Calculated properties

With DFT (r2SCAN), we obtain for Ca3AlN3 (P21/c) a volume of 14.5 Å³ per atom.

With DFT (r2SCAN), we obtain for BaMgSn (P4/nmm, tetragonal) (remark: only rough, in a semimetal) a ratio of the second-greatest to the greatest of the three principal plasma energies of 1.

Calculations on TiO(SeO₄) (C2/c, monoclinic) with hybrid DFT (HSE06) yield a calculated least direct gap of 4.41 eV.

With DFT (r2SCAN), we obtain for NaLiUO4 (Pnma) a strength of the strongest infrared line of 969 km/mol per formula unit, a strength per volume of all the infrared lines of 65.76 km/mol per Å³, a share of the strongest infrared line in the strength of all of 16 % and a highest vibration at Γ, without the longitudinal shift of 785 cm⁻¹.